Task: estimate the r2SCAN result for Pb5C3Ge2 (space group P3m1).
Answer: E_f 1.07 eV per atom

Task: estimate the MACE-MPA-0 (machine-learned potential) result for LaAlO (space group P4/nmm).
Answer: E_f -1.99 eV per atom

Q: What does r2SCAN give for Ti5Rh3 intermetallic (space group Im-3m)?
A: The E_f is -0.65 eV per atom.

Task: estimate the vdW-DF-C09 result for Mg3Cd2S5 (space group R3m) (remark: doubtful: it includes the strain energy of another functional's geometry).
Answer: E_f -1.23 eV per atom